Task: estimate the r²SCAN result for Y3Ni2Al3O12 (space group R-3).
Answer: formation energy -2.95 eV/atom

Task: estimate the r²SCAN result for SiOI2 (space group Pna21).
Answer: shear modulus 3 GPa and Young's modulus 8 GPa